First-principles data

L12 Ag$_3$In, (111) surface plane, slab thickness = 7.3 Å by GGA-PBE -> mean NN distance 2.974 Å, geometric slab thickness excluding atomic radii 5.254 Å, shortest nearest-neighbor distance 2.962 Å
EuMg2Bi2 (space group P-3m1), (0001) surface, 7.6 Å film by GGA-PBEsol -> mean NN distance 2.929 Å, geometric slab thickness excluding atomic radii 5.123 Å, shortest nearest-neighbor distance 2.818 Å
tetragonal Ga$_3$NSb$_2$ (space group #119), (100) surface plane, slab thickness = 7.8 Å by GGA-PBEsol -> mean NN distance 2.282 Å, geometric slab thickness excluding atomic radii 6.622 Å, shortest nearest-neighbor distance 1.900 Å
L12 Ni3Pt (space group Pm-3m), (111) surface, 6.3 Å film by GGA-PBE -> mean NN distance 2.541 Å, geometric slab thickness excluding atomic radii 4.207 Å, shortest nearest-neighbor distance 2.526 Å
tetragonal CaGaN (space group #129), (100) surface plane, slab thickness = 7.1 Å by GGA-PBEsol -> mean NN distance 1.991 Å, geometric slab thickness excluding atomic radii 5.209 Å, shortest nearest-neighbor distance 1.795 Å
ilmenite-type LiNbO$_3$ (space group #148), (11-20) surface plane, slab thickness = 5.2 Å by GGA-PBEsol -> mean NN distance 1.886 Å, geometric slab thickness excluding atomic radii 4.442 Å, shortest nearest-neighbor distance 1.796 Å
B11 TiCu, (100) surface plane, slab thickness = 6.2 Å by GGA-PBE -> mean NN distance 2.566 Å, geometric slab thickness excluding atomic radii 4.646 Å, shortest nearest-neighbor distance 2.542 Å
TaNbAsP (space group Imm2), (100) surface, 6.7 Å film by GGA-PBEsol -> mean NN distance 2.472 Å, geometric slab thickness excluding atomic radii 5.327 Å, shortest nearest-neighbor distance 2.370 Å
rhombohedral InAlAsSb (space group #160), (11-20) surface plane, slab thickness = 7.8 Å by GGA-PBEsol -> mean NN distance 2.646 Å, geometric slab thickness excluding atomic radii 6.162 Å, shortest nearest-neighbor distance 2.458 Å
Ta2TiC3 (space group Immm), (001) surface, 9.4 Å film by GGA-PBE -> mean NN distance 2.163 Å, geometric slab thickness excluding atomic radii 7.836 Å, shortest nearest-neighbor distance 2.097 Å
monoclinic Pd$_2$PtCo$_3$O$_6$ (space group #12), (100) surface plane, slab thickness = 12.7 Å by DFT-LDA -> mean NN distance 1.844 Å, geometric slab thickness excluding atomic radii 12.18 Å, shortest nearest-neighbor distance 1.667 Å
monoclinic Nb$_2$SeS$_3$Br$_4$ (space group #8), 2D sheet, 2L by r2SCAN+D3(BJ) -> mean NN distance 2.426 Å, vertical distance between the top and bottom atoms 10.56 Å, average spacing between adjacent layers 6.497 Å
cubic CsRb$_3$ (space group #225), (110) surface plane, slab thickness = 8.0 Å by GGA-PBEsol -> mean NN distance 4.764 Å, geometric slab thickness excluding atomic radii 4.887 Å, shortest nearest-neighbor distance 4.703 Å
TaNbN$_2$, (10-10)-oriented film, thickness ≈ 10 Å, P substituted for the outermost N by GGA-PBEsol -> mean NN distance 2.218 Å, vertical distance between the top and bottom atoms 10.46 Å, first-neighbor distance from a substitutional site to the film's host atoms 2.554 Å
RbNaF2 (space group P4/mmm), (110) surface, 7.9 Å film by r²SCAN -> mean NN distance 2.437 Å, geometric slab thickness excluding atomic radii 5.672 Å, shortest nearest-neighbor distance 2.218 Å
hexagonal NbSe$_2$ (space group #194), 2D sheet, 4L by PBE+D3(BJ) -> mean NN distance 2.593 Å, vertical distance between the top and bottom atoms 22.36 Å, average spacing between adjacent layers 6.327 Å
chalcopyrite ZnSnP$_2$ (space group #122), (110) surface plane, slab thickness = 4.0 Å by GGA-PBEsol -> mean NN distance 2.355 Å, geometric slab thickness excluding atomic radii 2.568 Å, shortest nearest-neighbor distance 2.302 Å
rhombohedral Zn$_5$S$_3$Se$_2$ (space group #160), (11-20) surface plane, slab thickness = 3.9 Å by GGA-PBEsol -> mean NN distance 2.263 Å, geometric slab thickness excluding atomic radii 2.451 Å, shortest nearest-neighbor distance 2.234 Å
rhombohedral CoNiSi$_4$ (space group #166), (11-20) surface plane, slab thickness = 5.7 Å by GGA-PBE -> mean NN distance 2.313 Å, geometric slab thickness excluding atomic radii 3.875 Å, shortest nearest-neighbor distance 2.296 Å
monoclinic In$_2$Al$_2$N$_3$P (space group #8), (010) surface plane, slab thickness = 7.0 Å by GGA-PBEsol -> mean NN distance 1.962 Å, geometric slab thickness excluding atomic radii 6.372 Å, shortest nearest-neighbor distance 1.793 Å
trigonal HfTa$_2$O$_6$ (space group #164), (10-10) surface plane, slab thickness = 6.3 Å by GGA-PBE -> mean NN distance 1.994 Å, geometric slab thickness excluding atomic radii 5.894 Å, shortest nearest-neighbor distance 1.908 Å
NaCl-type YSb, (001) surface plane, slab thickness = 12.2 Å by GGA-PBEsol -> mean NN distance 3.019 Å, geometric slab thickness excluding atomic radii 9.429 Å, shortest nearest-neighbor distance 2.977 Å
orthorhombic InVO$_3$ (space group #62), (001) surface plane, slab thickness = 7.8 Å by GGA-PBEsol -> mean NN distance 1.952 Å, geometric slab thickness excluding atomic radii 7.399 Å, shortest nearest-neighbor distance 1.763 Å
orthorhombic Pb$_2$ZrTiO$_6$ (space group #38), (010) surface plane, slab thickness = 12.0 Å by GGA-PBEsol -> mean NN distance 2.029 Å, geometric slab thickness excluding atomic radii 11.62 Å, shortest nearest-neighbor distance 1.750 Å
rock-salt TiN (space group #225), (110) surface plane, slab thickness = 7.4 Å by DFT-LDA -> mean NN distance 2.000 Å, geometric slab thickness excluding atomic radii 5.835 Å, shortest nearest-neighbor distance 1.956 Å
GeSiN$_2$O, (100)-oriented film, roughly 10 angstroms thick, using the ordered phase's crystallographic axes, outermost nitrogen atoms replaced by arsenic by GGA-PBEsol -> mean NN distance 1.749 Å, vertical distance between the top and bottom atoms 9.852 Å, first-neighbor distance from a substitutional site to the film's host atoms 2.237 Å
α-NaS (space group #189), (10-10) surface plane, slab thickness = 11.0 Å by GGA-PBEsol -> mean NN distance 2.451 Å, geometric slab thickness excluding atomic radii 8.787 Å, shortest nearest-neighbor distance 2.126 Å
Al4P3As (space group R3m), (11-20) surface, 5.9 Å film by GGA-PBE -> mean NN distance 2.367 Å, geometric slab thickness excluding atomic radii 4.551 Å, shortest nearest-neighbor distance 2.332 Å
trigonal SrZnAlSi$_2$ (space group #156), (11-20) surface plane, slab thickness = 4.2 Å by GGA-PBE -> mean NN distance 2.589 Å, geometric slab thickness excluding atomic radii 2.393 Å, shortest nearest-neighbor distance 2.428 Å
body-centered cubic Mo, (001) surface plane, slab thickness = 7.9 Å by GGA-PBE -> mean NN distance 2.655 Å, geometric slab thickness excluding atomic radii 6.000 Å, shortest nearest-neighbor distance 2.630 Å
Y2Sc3N5 (space group Immm), (010) surface, 9.3 Å film by GGA-PBEsol -> mean NN distance 2.219 Å, geometric slab thickness excluding atomic radii 7.132 Å, shortest nearest-neighbor distance 2.145 Å
3R-GaSe, 2D sheet, 4L by PBE+D3(BJ) -> mean NN distance 2.467 Å, vertical distance between the top and bottom atoms 28.64 Å, average spacing between adjacent layers 7.935 Å